With rev-vdW-DF2//r2SCAN+rVV10, we obtain for the etch step (*NH)(*O)SiF2 + HCl(g) → (*O)SiClF2···*NH2 (HCl adding across the Si-N back bond; once the site has reacted with 1 HF) on amorphous Si2N2O with 1.7 NH2, 3.4 OH and 3.4 NH per nm² (at the Si that starts bonded to F at 1.58, F at 1.60, O at 1.62 and N at 1.68 Å, 1.18 nm² cell) (remark: not checked against measurements; a proton is already shared or passed in the adsorbed state; one patch of a glass that a learned potential made; one site of one small amorphous model; the surface is metastable, as it has a lower form) a reactant adsorption energy (negative if bound) of -0.89 eV.
Calculations on V_O with NH added near the interface of o-Hf0.5Zr0.5O2(100) on a-SiO2 (offset 0.3 Å from interface no. 1 toward the interior of the orthorhombic Hf0.5Zr0.5O2) with TASK (remark: one site in one model; the passivant doesn't stay bonded at the defect; the defect moves or rebonds away from this site; includes a wider rearrangement of the stack; its depth differs with its charge; the same calculation in HSE06 missed its lab check) yield an ε(+5/+4) − E_VBM (orthorhombic Hf0.5Zr0.5O2) of 1.22 eV and an ε(+4/0) − E_VBM (orthorhombic Hf0.5Zr0.5O2) of 1.19 eV.
Calculations on interstitial O near the interface of amorphous SiO2 on amorphous InGaZnO4 (model 2) (4.0 Å into the amorphous InGaZnO4 from interface 2, bonded to 2 In + 1 Zn at charge +1, bonded to 2 In + 1 Zn at charge -2) with hybrid DFT (HSE06) (remark: one site in one model; the defect moves or rebonds away from this site) yield a net spin moment, q = -2 of 0.00 Bohr magnetons, a shortest interatomic distance from the O atom to a bonded neighbour, Zn, charge state -2 of 1.946 angstrom and an IAO charge of the O atom, charge state -2 of -0.99 e.
Calculations on a surface Si atom (bonded to 3 Si, and to N of the adsorbate; 1.4 Å below the adsorbate-free surface's top heavy atom) beside reacted HfCp(NMe2)3 (split into C9H17FHfN2 (with F from the slab, with no bond to the surface) and C2H6N (on Si)) on Si(100)-(2×1) with two F atoms per dimer, one at each end (surface coverage 0.85 nm⁻²) with r2SCAN ΔSCF on r2SCAN+rVV10 geometries (remark: its lab check passed, but had no case like this; other products may be lower; less sure, as electrons probably drifted into a level that the hole pulls down) yield a Si 2p3/2 BE (vs. E_vac of the adsorbate-free surface, one-point calibration to experiment) of 106.03 eV, a Si 2p3/2 relative binding energy (substrate line set to zero) of 0.48 eV and a final-state contribution to the Si 2p3/2 core-level shift relative to the substrate peak of 0.41 eV.
With rev-vdW-DF2//r2SCAN+rVV10, we obtain for the reaction O-Sn(iPr)(NMe2)2* + H2O → O-Sn(iPr)(NMe2)(OH)* + HNMe2 (co-reactant's ligand exchange; following O-H* + Sn(iPr)(NMe2)3 → O-Sn(iPr)(NMe2)2* + HNMe2; the grafted Sn is bonded to one O and two OH of the surface) on hydroxylated β-Ga2O3(010) with 5.8 terminal and 5.8 bridging OH/nm² (slab model with a 1.37 nm² lateral cell) (remark: not checked against measurements; the reference surface relaxed to a lower form) an adsorption energy before reaction (negative if bound) of -0.91 eV, an overall reaction energy at the best site found, separated reactants to separated products of -1.11 eV and an energy change from separated reactants to products still adsorbed on the surface of -0.59 eV.
With PBEsol ΔSCF on r2SCAN geometries, we obtain for the Al-F pair (AlLa–FO) in hexagonal La2O3 in P-3m1 (charge +1, on the O site with 6 La at 2.73 Å, atom: F with 5 La at 2.56 to 2.88 Å and 6 O at 2.95 to 3.21 Å, part of the defect) (remark: such values missed their lab check, which had only other elements) a F 1s core-level shift with respect to F_O in the +1 charge state of -0.31 eV.
Calculations on S on Nb's site at the 1/2⟨111⟩ screw dislocation in Nb in Im-3m (Burgers vector 1/2⟨111⟩, line along ⟨111⟩, one defect per 8.5 Å of line) with DFT-PBEsol yield a distance between S and its closest neighboring atom in the bulk of 2.50 angstrom and a net charge on the sulfur atom from Löwdin population analysis, in the bulk of -0.10 e.
Calculations on a Na-for-Dy substitution (NaDy) in Dy2O3 in Ia-3 (at the 8a Wyckoff position with 6 O nearest neighbours, average distance 2.28 Å) with hybrid DFT (HSE06) yield a max. stable charge state q of 2 e and a lowest stable charge state of -2 e.
Calculations on cyclo[C(C(CH)(CH3))CHCHC(CH3)(O)CHCH]* + O* → cyclo[C(C(CH)(CH3))CCHC(CH3)(O)CHCH]* + OH* on Ru(10-11) with RPBE//rev-vdW-DF2 yield an energy barrier measured from the isolated adsorbed reactants of 1.80 eV.
With DFT (r2SCAN), we obtain for the recoil ejection of Cu from the surface of Cl/Cu(100) at a coverage of 3.9 atoms/nm² (Cu launched straight out along the surface normal, 8×Cu-Cu + 1×Cu-Cl bonds, 1.69 Å under the highest atom, A = 1.01 nm², T = 0 K) (remark: this method missed its lab check on differences between elements' cohesive energies) an energy to remove a neutral Cu atom to infinity without relaxation of 4.38 eV.
With DFT (r2SCAN), we obtain for an O atom (neighbours Ga at 1.89 Å (which has 4 O), Ga at 2.03 Å (5 O), Zn at 2.10 Å (4 O), In at 2.41 Å (4 O); 2.1 Å from the defect) at an O vacancy (charge +1; the missing O was bonded to 1 In and 2 Ga; nearest metals In at 1.4 Å, Ga at 2.0 Å, Ga at 2.4 Å, In at 3.3 Å and Zn at 3.5 Å) in In-Ga-Zn oxide (amorphous, 2:3:1 metal atomic ratio) (remark: not checked against measurements; a learned potential made the glass; this form is never the stable one in HSE06) a Fermi contact coupling A_iso of ¹⁷O of -54.8 MHz, a smallest-magnitude principal component of the oxygen-17 hyperfine interaction of -37.4 MHz, a ¹⁷O HFC tensor principal value of intermediate magnitude of -37.8 MHz and a largest-magnitude principal value of the ¹⁷O hyperfine tensor of -89.3 MHz.
Calculations on the Ta-H pair (Ta_Zr–H_i) in m-O2Zr (minimum-energy configuration at every charge state) with DD-r2SCAN (remark: not checked against measurements) yield an acceptor ionization energy (0/1-) of 5.33 eV, a pressure coefficient of ε(0/-1) − EV of 26 meV/GPa and a pressure coefficient of the depth of the (0/-1) charge transition level below the conduction band edge of -24 meV/GPa.